[a learned potential, on a structure that the potential relaxed and DFT didn't] B1 Gd3 O6 (space group Cmc21, orthorhombic): volume of the MLFF-optimized structure without DFT optimization = 12.55 A^3/atom, ΔEf with both energy and relaxation from an ML potential instead of DFT = -3.544 eV per atom, MLIP energy above competing phases (MLIP-relaxed structure, no DFT relaxation) = 76 meV per atom
[a learned potential, on a structure that the potential relaxed and DFT didn't] Ag1 F6 Tl1 (space group P-1, triclinic): volume of the MLFF-optimized structure without DFT optimization = 14.69 A^3/atom, ΔEf with both energy and relaxation from an ML potential instead of DFT = -1.349 eV per atom, MLIP energy above competing phases (MLIP-relaxed structure, no DFT relaxation) = 36 meV per atom